Relaxed structures from a DFT study of Ni substituting for Rh at the Σ5 (310)[001] symmetric tilt grain boundary in CsCl-type RhAl

They can include metastable forms and reference structures, such as a clean host or a free molecule. Learned potentials proposed many of the starting structures, and made any amorphous part.

A periodic cell (Al78NiRh77), relaxed in r2SCAN with the first 24 atoms held:
156
Lattice="8.9356 0 0 0 9.419 0 0 0 25.4271" pbc="T T T"
Rh 0 4.357 0
Rh 2.979 4.357 0
Rh 5.957 4.357 0
Al 1.489 8.92 0
Al 4.468 8.92 0
Al 7.446 8.92 0
Rh 0 1.324 1.293
Rh 2.979 1.324 1.293
Rh 5.957 1.324 1.293
Al 1.489 6.071 1.302
Al 4.468 6.071 1.302
Al 7.446 6.071 1.302
Al 1.489 3.238 1.938
Al 4.468 3.238 1.938
Al 7.446 3.238 1.938
Al 1.489 3.238 23.49
Al 4.468 3.238 23.49
Al 7.446 3.238 23.49
Rh 0 1.324 24.134
Rh 2.979 1.324 24.134
Rh 5.957 1.324 24.134
Al 1.489 6.071 24.125
Al 4.468 6.071 24.125
Al 7.446 6.071 24.125
Rh 0 7.964 2.082
Rh 2.979 7.963 2.08
Rh 5.957 7.963 2.08
Al 1.489 0.45 3.061
Al 4.468 0.45 3.061
Al 7.446 0.45 3.061
Rh -0.001 5.108 3.064
Rh 2.978 5.107 3.062
Rh 5.957 5.107 3.062
Rh -0.001 2.357 4.027
Rh 2.978 2.356 4.025
Rh 5.957 2.356 4.026
Al 1.488 7.062 3.974
Al 4.467 7.062 3.973
Al 7.446 7.062 3.974
Al 1.488 4.21 4.955
Al 4.467 4.21 4.954
Al 7.446 4.21 4.956
Rh -0.001 8.939 4.963
Rh 2.978 8.939 4.961
Rh 5.956 8.939 4.961
Al 1.489 1.423 5.88
Al 4.467 1.423 5.88
Al 7.444 1.423 5.88
Rh 2.977 6.118 5.867
Rh 5.957 6.118 5.867
Rh 8.935 6.122 5.877
Al 1.488 8.004 6.849
Al 4.467 8.002 6.849
Al 7.445 8.004 6.849
Rh 2.978 3.31 6.861
Rh 5.956 3.31 6.861
Rh 8.935 3.31 6.864
Rh 2.978 0.486 7.765
Rh 5.955 0.486 7.765
Rh 8.935 0.487 7.765
Al 1.487 5.22 7.775
Al 4.467 5.219 7.773
Al 7.446 5.22 7.775
Al 1.489 2.365 8.75
Al 7.444 2.366 8.75
Rh 2.972 7.07 8.704
Rh 5.96 7.07 8.704
Rh 8.934 7.086 8.745
Al 4.467 2.364 8.752
Rh 2.975 4.32 9.664
Rh 5.958 4.32 9.664
Rh 8.934 4.328 9.667
Al 1.482 8.98 9.664
Al 4.466 8.971 9.668
Al 7.451 8.981 9.664
Rh 8.934 1.437 10.638
Rh 2.974 1.456 10.643
Rh 5.959 1.457 10.643
Al 1.46 6.194 10.811
Al 4.467 6.183 10.79
Al 7.473 6.194 10.812
Al 1.487 3.345 11.413
Al 4.466 3.35 11.414
Al 7.446 3.344 11.413
Rh 2.947 8.092 11.417
Rh 5.985 8.092 11.416
Ni 8.934 8.129 11.386
Al 1.471 0.483 12.704
Al 4.468 0.492 12.716
Al 7.465 0.483 12.704
Rh 0 5.034 12.728
Rh 2.976 5.058 12.72
Rh 5.96 5.057 12.72
Rh 0.003 8.064 13.913
Al 1.499 3.332 14.017
Al 4.47 3.336 14.017
Al 7.441 3.331 14.017
Rh 2.982 8.08 13.998
Rh 5.96 8.08 13.998
Al 1.49 6.168 14.647
Al 7.45 6.168 14.647
Al 4.47 6.17 14.652
Rh 0.003 1.44 14.777
Rh 2.983 1.442 14.788
Rh 5.959 1.441 14.787
Al 7.465 8.95 15.738
Al 1.476 8.95 15.738
Rh 0.002 4.296 15.768
Rh 2.981 4.301 15.771
Rh 5.958 4.301 15.771
Al 4.471 8.956 15.766
Al 1.491 2.344 16.678
Al 4.47 2.345 16.68
Al 7.449 2.344 16.678
Rh 0.002 7.053 16.71
Rh 2.979 7.056 16.729
Rh 5.962 7.056 16.73
Rh 0.002 0.468 17.656
Rh 2.977 0.47 17.659
Rh 5.962 0.47 17.659
Al 1.491 5.203 17.658
Al 4.469 5.206 17.66
Al 7.448 5.203 17.658
Rh 0.002 3.295 18.567
Rh 2.98 3.296 18.568
Rh 5.959 3.295 18.568
Al 1.49 7.991 18.579
Al 4.469 7.992 18.583
Al 7.449 7.991 18.579
Al 1.49 1.411 19.547
Al 4.469 1.409 19.544
Al 7.447 1.411 19.547
Rh 0.001 6.108 19.559
Rh 2.978 6.107 19.564
Rh 5.958 6.107 19.564
Al 1.49 4.199 20.474
Al 4.468 4.199 20.474
Al 7.447 4.199 20.474
Rh 0.001 8.93 20.465
Rh 2.979 8.93 20.467
Rh 5.958 8.93 20.467
Rh 0 2.348 21.401
Rh 2.979 2.348 21.401
Rh 5.957 2.348 21.401
Al 1.489 7.055 21.454
Al 4.468 7.055 21.455
Al 7.447 7.055 21.454
Al 1.489 0.447 22.367
Al 4.468 0.446 22.367
Al 7.446 0.447 22.367
Rh 0 5.103 22.366
Rh 2.979 5.102 22.367
Rh 5.957 5.102 22.367
Rh -0.001 7.961 23.346
Rh 2.978 7.961 23.347
Rh 5.957 7.962 23.347

A periodic cell (Al78NiRh77), relaxed in r2SCAN with the first 24 atoms held:
156
Lattice="8.9356 0 0 0 9.419 0 0 0 25.4271" pbc="T T T"
Rh 0 4.357 0
Rh 2.979 4.357 0
Rh 5.957 4.357 0
Al 1.489 8.92 0
Al 4.468 8.92 0
Al 7.446 8.92 0
Rh 0 1.324 1.293
Rh 2.979 1.324 1.293
Rh 5.957 1.324 1.293
Al 1.489 6.071 1.302
Al 4.468 6.071 1.302
Al 7.446 6.071 1.302
Al 1.489 3.238 1.938
Al 4.468 3.238 1.938
Al 7.446 3.238 1.938
Al 1.489 3.238 23.49
Al 4.468 3.238 23.49
Al 7.446 3.238 23.49
Rh 0 1.324 24.134
Rh 2.979 1.324 24.134
Rh 5.957 1.324 24.134
Al 1.489 6.071 24.125
Al 4.468 6.071 24.125
Al 7.446 6.071 24.125
Rh 0 7.963 2.08
Rh 2.978 7.963 2.08
Rh 5.957 7.963 2.08
Al 1.489 0.449 3.059
Al 4.468 0.449 3.059
Al 7.446 0.449 3.059
Rh -0.001 5.106 3.06
Rh 2.978 5.105 3.059
Rh 5.957 5.106 3.06
Rh -0.001 2.356 4.024
Rh 2.978 2.355 4.023
Rh 5.956 2.355 4.023
Al 1.489 7.061 3.971
Al 4.467 7.061 3.971
Al 7.446 7.061 3.971
Al 1.489 4.208 4.952
Al 4.467 4.207 4.952
Al 7.445 4.208 4.952
Rh -0.001 8.939 4.962
Rh 2.978 8.939 4.96
Rh 5.956 8.939 4.96
Al 1.489 1.422 5.875
Al 4.467 1.422 5.878
Al 7.444 1.422 5.875
Rh -0.001 6.116 5.864
Rh 2.978 6.115 5.862
Rh 5.955 6.115 5.863
Al 1.489 8.001 6.842
Al 4.467 8 6.845
Al 7.445 8.001 6.842
Rh 2.978 3.307 6.858
Rh 5.956 3.307 6.859
Rh 8.935 3.308 6.859
Rh 2.977 0.486 7.764
Rh 5.956 0.486 7.764
Rh 8.935 0.496 7.772
Al 1.489 5.216 7.769
Al 4.467 5.213 7.773
Al 7.445 5.216 7.769
Al 1.48 2.36 8.748
Al 7.454 2.36 8.748
Rh 2.976 7.065 8.698
Rh 5.957 7.065 8.698
Rh 8.934 7.072 8.696
Al 4.467 2.362 8.752
Al 1.484 8.988 9.649
Al 7.449 8.987 9.649
Rh 2.973 4.31 9.664
Rh 5.961 4.31 9.664
Rh 8.935 4.307 9.661
Al 4.466 8.973 9.658
Ni 8.934 1.448 10.579
Rh 2.945 1.459 10.637
Rh 5.988 1.459 10.636
Al 1.481 6.182 10.793
Al 4.467 6.178 10.787
Al 7.453 6.181 10.793
Al 1.47 3.321 11.407
Al 4.466 3.339 11.414
Al 7.463 3.32 11.407
Rh 2.97 8.103 11.416
Rh 5.962 8.104 11.416
Rh 8.934 8.143 11.396
Al 1.49 0.491 12.714
Al 4.468 0.487 12.716
Al 7.447 0.492 12.713
Rh 0 5.017 12.714
Rh 2.977 5.054 12.716
Rh 5.958 5.054 12.716
Al 1.497 3.328 14.011
Al 4.47 3.336 14.015
Al 7.443 3.328 14.011
Rh 0.003 8.076 13.999
Rh 2.983 8.079 14.005
Rh 5.959 8.079 14.005
Al 1.49 6.164 14.648
Al 7.449 6.164 14.648
Al 4.47 6.166 14.65
Rh 0.003 1.438 14.774
Rh 2.985 1.44 14.794
Rh 5.957 1.44 14.794
Rh 0.002 4.298 15.767
Rh 2.98 4.3 15.77
Rh 5.96 4.3 15.77
Al 1.491 8.954 15.764
Al 4.47 8.954 15.771
Al 7.45 8.954 15.764
Al 1.491 2.347 16.679
Al 4.47 2.347 16.683
Al 7.448 2.348 16.679
Rh 0.002 7.053 16.731
Rh 2.98 7.053 16.734
Rh 5.96 7.053 16.734
Rh 0.001 0.474 17.659
Rh 2.979 0.471 17.667
Rh 5.959 0.471 17.667
Al 1.49 5.202 17.66
Al 4.469 5.203 17.661
Al 7.448 5.203 17.661
Rh 0.002 3.296 18.57
Rh 2.98 3.296 18.57
Rh 5.959 3.296 18.57
Al 1.49 7.99 18.585
Al 4.469 7.99 18.587
Al 7.448 7.99 18.585
Al 1.49 1.412 19.55
Al 4.469 1.411 19.551
Al 7.447 1.412 19.55
Rh 0.001 6.107 19.566
Rh 2.979 6.106 19.568
Rh 5.958 6.106 19.567
Al 1.49 4.199 20.477
Al 4.468 4.199 20.477
Al 7.447 4.199 20.477
Rh 0.001 8.931 20.467
Rh 2.979 8.93 20.471
Rh 5.958 8.93 20.471
Rh 0 2.348 21.403
Rh 2.978 2.348 21.404
Rh 5.957 2.348 21.404
Al 1.489 7.055 21.456
Al 4.468 7.055 21.457
Al 7.447 7.055 21.456
Al 1.489 0.446 22.369
Al 4.468 0.446 22.369
Al 7.447 0.447 22.369
Rh 0 5.102 22.368
Rh 2.979 5.102 22.369
Rh 5.957 5.102 22.369
Rh -0.001 7.962 23.347
Rh 2.978 7.961 23.349
Rh 5.957 7.961 23.348

A periodic cell (Al78NiRh77), relaxed in r2SCAN with the first 24 atoms held:
156
Lattice="8.9356 0 0 0 9.419 0 0 0 25.4271" pbc="T T T"
Rh 0 4.357 0
Rh 2.979 4.357 0
Rh 5.957 4.357 0
Al 1.489 8.92 0
Al 4.468 8.92 0
Al 7.446 8.92 0
Rh 0 1.324 1.293
Rh 2.979 1.324 1.293
Rh 5.957 1.324 1.293
Al 1.489 6.071 1.302
Al 4.468 6.071 1.302
Al 7.446 6.071 1.302
Al 1.489 3.238 1.938
Al 4.468 3.238 1.938
Al 7.446 3.238 1.938
Al 1.489 3.238 23.49
Al 4.468 3.238 23.49
Al 7.446 3.238 23.49
Rh 0 1.324 24.134
Rh 2.979 1.324 24.134
Rh 5.957 1.324 24.134
Al 1.489 6.071 24.125
Al 4.468 6.071 24.125
Al 7.446 6.071 24.125
Rh 0 7.962 2.079
Rh 2.979 7.962 2.078
Rh 5.957 7.962 2.078
Al 1.489 0.446 3.058
Al 4.468 0.446 3.058
Al 7.446 0.446 3.058
Rh -0.001 5.106 3.06
Rh 2.978 5.104 3.058
Rh 5.956 5.104 3.058
Rh 0 2.35 4.013
Rh 2.979 2.352 4.022
Rh 5.955 2.352 4.022
Al 1.489 7.059 3.972
Al 4.467 7.059 3.972
Al 7.446 7.059 3.972
Al 1.489 4.203 4.947
Al 7.446 4.203 4.947
Al 4.467 4.205 4.952
Rh -0.001 8.934 4.96
Rh 2.978 8.935 4.958
Rh 5.956 8.935 4.958
Al 1.489 1.417 5.873
Al 4.467 1.417 5.878
Al 7.445 1.417 5.873
Rh -0.001 6.111 5.865
Rh 2.977 6.112 5.862
Rh 5.957 6.112 5.862
Rh 8.935 3.3 6.843
Al 1.488 7.997 6.845
Al 4.467 7.999 6.845
Al 7.447 7.997 6.845
Rh 2.977 3.302 6.855
Rh 5.957 3.303 6.855
Rh 2.977 0.483 7.763
Rh 5.957 0.483 7.763
Rh 8.935 0.482 7.762
Al 1.479 5.199 7.77
Al 4.467 5.213 7.768
Al 7.455 5.199 7.77
Al 1.477 2.375 8.743
Al 7.456 2.375 8.743
Rh 8.935 7.037 8.706
Rh 2.973 7.064 8.697
Rh 5.96 7.064 8.697
Al 4.467 2.362 8.752
Ni 8.935 4.3 9.57
Rh 2.956 4.318 9.654
Rh 5.978 4.319 9.655
Al 1.489 8.978 9.658
Al 4.466 8.986 9.667
Al 7.444 8.978 9.659
Rh 2.966 1.48 10.646
Rh 5.966 1.48 10.646
Rh 8.933 1.476 10.63
Al 1.468 6.162 10.769
Al 4.466 6.183 10.777
Al 7.465 6.162 10.769
Al 1.426 3.405 11.383
Al 4.466 3.37 11.407
Al 7.506 3.405 11.383
Rh 2.971 8.099 11.42
Rh 5.961 8.099 11.42
Rh 8.934 8.085 11.412
Al 1.481 0.505 12.712
Al 4.468 0.502 12.706
Al 7.455 0.505 12.712
Rh 2.972 5.078 12.719
Rh 5.962 5.078 12.719
Rh 0 5.114 12.771
Al 1.485 3.355 14.004
Al 4.47 3.353 14.011
Al 7.454 3.354 14.004
Rh 0.002 8.091 14.002
Rh 2.981 8.094 14.002
Rh 5.96 8.094 14.002
Al 1.494 6.182 14.672
Al 4.469 6.18 14.653
Al 7.444 6.182 14.672
Rh 0.003 1.457 14.788
Rh 2.98 1.458 14.784
Rh 5.96 1.458 14.784
Rh 0.002 4.305 15.79
Rh 2.98 4.31 15.771
Rh 5.958 4.31 15.771
Al 1.49 8.971 15.766
Al 4.47 8.972 15.766
Al 7.449 8.971 15.766
Al 1.49 2.358 16.681
Al 4.469 2.357 16.679
Al 7.448 2.358 16.681
Rh 0.002 7.067 16.738
Rh 2.981 7.066 16.736
Rh 5.958 7.066 16.736
Rh 0.001 0.482 17.668
Rh 2.98 0.482 17.667
Rh 5.958 0.482 17.667
Al 1.491 5.212 17.665
Al 4.469 5.212 17.661
Al 7.447 5.212 17.665
Rh 0.001 3.302 18.579
Rh 2.98 3.304 18.571
Rh 5.958 3.304 18.572
Al 1.491 8 18.588
Al 4.469 8 18.589
Al 7.447 8 18.588
Al 1.49 1.419 19.552
Al 4.468 1.419 19.551
Al 7.447 1.419 19.552
Rh 0 6.114 19.569
Rh 2.979 6.113 19.569
Rh 5.957 6.114 19.569
Al 1.49 4.204 20.478
Al 4.468 4.204 20.477
Al 7.447 4.204 20.478
Rh 0.001 8.936 20.472
Rh 2.979 8.936 20.472
Rh 5.958 8.936 20.472
Rh 0 2.353 21.407
Rh 2.979 2.353 21.405
Rh 5.957 2.353 21.405
Al 1.489 7.059 21.458
Al 4.468 7.059 21.459
Al 7.447 7.059 21.458
Al 1.489 0.449 22.37
Al 4.468 0.449 22.369
Al 7.447 0.449 22.37
Rh 0 5.105 22.369
Rh 2.979 5.104 22.37
Rh 5.957 5.104 22.37
Rh -0.001 7.963 23.349
Rh 2.978 7.963 23.349
Rh 5.957 7.963 23.349

A periodic cell (Al78NiRh77), relaxed in r2SCAN with the first 24 atoms held:
156
Lattice="8.9356 0 0 0 9.419 0 0 0 25.4271" pbc="T T T"
Rh 0 4.357 0
Rh 2.979 4.357 0
Rh 5.957 4.357 0
Al 1.489 8.92 0
Al 4.468 8.92 0
Al 7.446 8.92 0
Rh 0 1.324 1.293
Rh 2.979 1.324 1.293
Rh 5.957 1.324 1.293
Al 1.489 6.071 1.302
Al 4.468 6.071 1.302
Al 7.446 6.071 1.302
Al 1.489 3.238 1.938
Al 4.468 3.238 1.938
Al 7.446 3.238 1.938
Al 1.489 3.238 23.49
Al 4.468 3.238 23.49
Al 7.446 3.238 23.49
Rh 0 1.324 24.134
Rh 2.979 1.324 24.134
Rh 5.957 1.324 24.134
Al 1.489 6.071 24.125
Al 4.468 6.071 24.125
Al 7.446 6.071 24.125
Rh 0 7.962 2.077
Rh 2.978 7.962 2.076
Rh 5.957 7.962 2.076
Al 1.489 0.447 3.057
Al 4.468 0.447 3.057
Al 7.446 0.447 3.057
Rh -0.001 5.106 3.057
Rh 2.978 5.104 3.056
Rh 5.956 5.104 3.057
Rh 0 2.351 4.014
Rh 2.979 2.353 4.02
Rh 5.956 2.353 4.02
Al 1.489 7.06 3.968
Al 4.467 7.061 3.968
Al 7.446 7.06 3.968
Al 1.489 4.203 4.946
Al 4.467 4.204 4.949
Al 7.446 4.203 4.947
Rh -0.001 8.936 4.955
Rh 2.978 8.936 4.955
Rh 5.957 8.936 4.955
Al 1.488 1.418 5.873
Al 4.467 1.417 5.876
Al 7.446 1.418 5.874
Rh -0.001 6.114 5.857
Rh 2.979 6.113 5.856
Rh 5.955 6.113 5.856
Rh 8.935 3.297 6.835
Al 1.489 8 6.839
Al 4.467 8 6.84
Al 7.445 8 6.839
Rh 2.979 3.303 6.853
Rh 5.955 3.303 6.853
Rh 2.977 0.482 7.76
Rh 5.956 0.482 7.76
Rh 8.935 0.481 7.762
Al 1.49 5.211 7.755
Al 4.467 5.213 7.764
Al 7.443 5.211 7.755
Al 1.487 2.358 8.744
Al 4.467 2.357 8.748
Al 7.446 2.358 8.744
Rh 2.977 7.066 8.69
Rh 5.956 7.066 8.69
Rh 8.934 7.063 8.69
Rh 8.934 4.308 9.622
Rh 2.975 4.314 9.655
Rh 5.958 4.314 9.655
Al 1.486 8.975 9.662
Al 4.466 8.973 9.663
Al 7.447 8.975 9.662
Rh 2.976 1.458 10.641
Rh 5.956 1.458 10.641
Rh 8.933 1.472 10.652
Al 1.473 6.168 10.768
Al 4.466 6.177 10.774
Al 7.46 6.168 10.768
Al 1.469 3.372 11.415
Al 4.466 3.355 11.414
Al 7.462 3.371 11.414
Rh 2.972 8.085 11.421
Rh 5.96 8.085 11.42
Rh 8.934 8.081 11.418
Al 1.487 0.498 12.715
Al 4.468 0.493 12.715
Al 7.45 0.498 12.715
Ni -0.001 5.139 12.722
Rh 2.934 5.067 12.717
Rh 6 5.066 12.718
Al 1.474 3.371 14.018
Al 4.47 3.355 14.017
Al 7.466 3.371 14.017
Rh 0.003 8.079 14.008
Rh 2.977 8.084 14.006
Rh 5.964 8.084 14.006
Al 1.477 6.17 14.665
Al 4.47 6.178 14.657
Al 7.462 6.17 14.664
Rh 0.003 1.471 14.777
Rh 2.98 1.457 14.789
Rh 5.961 1.457 14.789
Rh 0.002 4.308 15.807
Rh 2.978 4.313 15.776
Rh 5.961 4.313 15.776
Al 1.489 8.973 15.766
Al 4.47 8.971 15.764
Al 7.451 8.973 15.766
Al 1.49 2.358 16.686
Al 4.47 2.357 16.682
Al 7.449 2.358 16.686
Rh 0.002 7.063 16.739
Rh 2.981 7.066 16.739
Rh 5.96 7.066 16.739
Rh 0.002 0.481 17.666
Rh 2.98 0.482 17.669
Rh 5.959 0.482 17.669
Al 1.493 5.211 17.674
Al 4.469 5.213 17.665
Al 7.445 5.211 17.674
Rh 0.002 3.296 18.593
Rh 2.981 3.303 18.576
Rh 5.957 3.303 18.576
Al 1.491 7.999 18.589
Al 4.469 8 18.589
Al 7.447 7.999 18.589
Al 1.49 1.417 19.555
Al 4.469 1.417 19.553
Al 7.447 1.417 19.555
Rh 0.001 6.114 19.571
Rh 2.98 6.113 19.573
Rh 5.957 6.113 19.573
Al 1.49 4.203 20.482
Al 4.468 4.204 20.479
Al 7.447 4.203 20.482
Rh 0.001 8.935 20.473
Rh 2.979 8.935 20.473
Rh 5.958 8.935 20.473
Rh 0 2.35 21.414
Rh 2.979 2.352 21.407
Rh 5.956 2.352 21.407
Al 1.49 7.059 21.459
Al 4.468 7.06 21.46
Al 7.447 7.059 21.459
Al 1.489 0.448 22.371
Al 4.468 0.448 22.37
Al 7.447 0.448 22.371
Rh 0 5.106 22.37
Rh 2.979 5.104 22.372
Rh 5.957 5.104 22.371
Rh -0.001 7.962 23.35
Rh 2.978 7.962 23.351
Rh 5.957 7.962 23.351

A slab (Al78NiRh77, net moment 0.8 μB), relaxed in r2SCAN with the first 24 atoms held:
156
Lattice="8.9356 0 0 0 9.419 0 0 0 38.47" pbc="T T F"
Al 1.491 3.22 15.878
Al 4.47 3.22 15.878
Al 7.448 3.22 15.878
Rh 0.002 1.298 16.538
Rh 2.98 1.298 16.538
Rh 5.959 1.298 16.538
Al 1.491 6.065 16.52
Al 4.47 6.065 16.52
Al 7.448 6.065 16.52
Rh 0.002 4.334 17.822
Rh 2.98 4.334 17.822
Rh 5.959 4.334 17.822
Al 1.491 8.882 17.813
Al 4.47 8.882 17.813
Al 7.448 8.882 17.813
Rh 0.002 1.294 19.109
Rh 2.98 1.294 19.109
Rh 5.959 1.294 19.109
Al 1.491 6.041 19.126
Al 4.47 6.041 19.126
Al 7.448 6.041 19.126
Al 1.491 3.213 19.758
Al 4.47 3.213 19.758
Al 7.448 3.213 19.758
Al 1.492 3.184 6.508
Al 4.47 3.184 6.508
Al 7.449 3.184 6.508
Rh 0.002 1.374 7.343
Rh 2.981 1.374 7.343
Rh 5.959 1.374 7.343
Al 1.491 8.889 8.114
Al 4.47 8.889 8.114
Al 7.448 8.889 8.114
Rh 0.003 4.237 8.2
Rh 2.981 4.237 8.2
Rh 5.96 4.237 8.2
Al 1.491 2.373 9.123
Al 4.47 2.373 9.123
Al 7.448 2.373 9.123
Rh 0.001 7.11 9.135
Rh 2.979 7.11 9.135
Rh 5.958 7.11 9.135
Al 1.491 5.227 9.983
Al 4.47 5.227 9.983
Al 7.448 5.227 9.983
Rh 0.002 0.483 10.09
Rh 2.98 0.483 10.09
Rh 5.959 0.483 10.09
Al 1.491 7.981 10.947
Al 4.469 7.981 10.947
Al 7.448 7.981 10.947
Rh 0.002 3.31 11.011
Rh 2.981 3.31 11.011
Rh 5.959 3.31 11.011
Al 1.491 1.413 11.94
Al 4.469 1.413 11.94
Al 7.448 1.412 11.94
Rh 0.002 6.096 11.978
Rh 2.98 6.096 11.978
Rh 5.959 6.096 11.978
Al 1.491 4.203 12.873
Al 4.47 4.203 12.873
Al 7.448 4.203 12.873
Rh 0.002 8.922 12.862
Rh 2.98 8.922 12.862
Rh 5.959 8.922 12.862
Rh 0.001 2.344 13.82
Rh 2.98 2.344 13.82
Rh 5.958 2.344 13.82
Al 1.491 7.047 13.834
Al 4.469 7.048 13.834
Al 7.448 7.047 13.834
Al 1.491 0.436 14.751
Al 4.469 0.436 14.751
Al 7.448 0.436 14.751
Rh 0.002 5.09 14.783
Rh 2.98 5.09 14.783
Rh 5.959 5.09 14.783
Rh 0.002 7.951 15.736
Rh 2.981 7.951 15.736
Rh 5.959 7.951 15.736
Rh 0.001 7.935 19.902
Rh 2.98 7.935 19.903
Rh 5.958 7.935 19.903
Al 1.491 0.422 20.874
Al 4.469 0.422 20.874
Al 7.448 0.422 20.874
Rh 0.001 5.077 20.883
Rh 2.98 5.08 20.887
Rh 5.958 5.08 20.887
Rh 0.001 2.323 21.839
Rh 2.98 2.323 21.838
Rh 5.958 2.323 21.838
Al 1.491 7.028 21.794
Al 4.469 7.029 21.795
Al 7.448 7.029 21.794
Al 1.491 4.175 22.772
Al 4.47 4.175 22.773
Al 7.448 4.175 22.772
Rh 0.002 8.911 22.782
Rh 2.98 8.91 22.781
Rh 5.959 8.91 22.781
Al 1.491 1.392 23.692
Al 4.469 1.392 23.691
Al 7.448 1.392 23.692
Rh 0.002 6.083 23.688
Rh 2.981 6.086 23.699
Rh 5.959 6.086 23.699
Al 1.491 7.978 24.648
Al 7.448 7.978 24.648
Rh 0.002 3.263 24.665
Rh 2.98 3.263 24.663
Rh 5.959 3.263 24.663
Al 4.47 7.979 24.651
Rh 0.002 0.462 25.599
Rh 2.98 0.462 25.596
Rh 5.959 0.462 25.596
Al 1.491 5.154 25.598
Al 4.47 5.155 25.6
Al 7.448 5.154 25.598
Rh 0.002 7.045 26.503
Rh 2.98 7.052 26.52
Rh 5.958 7.052 26.52
Al 1.492 2.332 26.581
Al 4.47 2.333 26.579
Al 7.447 2.332 26.581
Rh 0.002 4.207 27.458
Rh 2.98 4.208 27.454
Rh 5.959 4.208 27.454
Al 1.489 8.972 27.479
Al 4.47 8.976 27.483
Al 7.45 8.972 27.479
Al 1.489 6.109 28.41
Al 4.47 6.108 28.413
Al 7.45 6.11 28.41
Rh 0.002 1.451 28.525
Rh 2.981 1.453 28.517
Rh 5.959 1.453 28.517
Rh 0.002 8.029 29.276
Rh 2.978 8.024 29.274
Rh 5.961 8.024 29.275
Al 1.491 3.338 29.491
Al 4.47 3.332 29.487
Al 7.448 3.338 29.491
Rh 0.001 5.238 30.198
Rh 2.983 5.23 30.196
Rh 5.955 5.23 30.196
Al 1.493 0.415 30.343
Al 7.447 0.415 30.343
Al 4.47 0.404 30.361
Al 1.494 6.967 31.218
Al 4.469 6.989 31.222
Al 7.445 6.967 31.218
Ni 0.002 8.752 31.917
Rh 2.931 8.777 31.995
Rh 6.009 8.777 31.995
